[DFT (PBEsol)] PtCuAl6 (Pmmm): DOS within ~0.4 eV of EF = 0.325 states/eV per atom
[HLE17] indium monobismuthide (Cmce): DOS within ~0.4 eV of EF = 0.559 states/eV per atom
[MN15-L] Mg15Sb (P-6m2), neutral magnesium vacancy (site 5 of 5), supercell of 48 atoms: DOS within ~0.4 eV of EF = 0.365 states/eV per atom
[hybrid DFT (HSE06)] RuV15 (Pm-3m), neutral carbon at an interstitial site, supercell of 32 atoms: DOS within ~0.4 eV of EF = 0.975 states/eV per atom
[DFT (r2SCAN)] Al2Mo5W (P-4m2), neutral tungsten vacancy, supercell of 32 atoms: DOS within ~0.4 eV of EF = 0.517 states/eV per atom
[DFT (r2SCAN)] Co4Pt3Pd (P4/mmm), Fe substituting for Pt (site 2 of 2), 16.7% Fe: DOS within ~0.4 eV of EF = 0.774 states/eV per atom, electron spin polarization in an energy window around EF = -64.38 %, total magnetization of the cell = 21.86 μB, largest atomic spin magnetic moment = 3.129 μB
[DFT (PBEsol)] Al7CuPt4 (R3m), neutral copper on the aluminum site (site 1 of 7), supercell of 48 atoms: DOS within ~0.4 eV of EF = 0.390 states/eV per atom
[DFT (r2SCAN)] Nb6CP2 (C2/m), V substituting for Nb (14-fold site), 1 in 18: DOS within ~0.4 eV of EF = 0.453 states/eV per atom
[DFT (PBEsol)] GaSc3 (Pm-3m), silicon substituting for gallium, with 25% silicon: DOS within ~0.4 eV of EF = 1.292 states/eV per atom
[rMS-RPBEl] Ti6NO (R-3), neutral titanium vacancy, supercell of 32 atoms: DOS within ~0.4 eV of EF = 0.761 states/eV per atom
[v2-sregTM] ScPd6Sn2 (P-62m), neutral Sc-on-Pd antisite (13-fold site), 27-atom cell: DOS within ~0.4 eV of EF = 0.327 states/eV per atom
[hybrid DFT (HSE06)] chromium gallium carbide MAX phase, beryllium substituting for gallium, 1 of 8 replaced: DOS within ~0.4 eV of EF = 0.314 states/eV per atom
[DFT (LDA)] Si5C (P-4m2), sulfur substituting for carbon, 1 of 8 replaced: DOS within ~0.4 eV of EF = 0.133 states/eV per atom
[DFT (r2SCAN)] Al7Au (Fm-3m) (remark: doubtful): DOS within ~0.4 eV of EF = 0.335 states/eV per atom
[hybrid DFT (HSE06)] SnIn4Ag3 (P3m1) (remark: doubtful): DOS within ~0.4 eV of EF = 0.328 states/eV per atom
[TM] Al3PtLa2 (R-3m): DOS within ~0.4 eV of EF = 0.595 states/eV per atom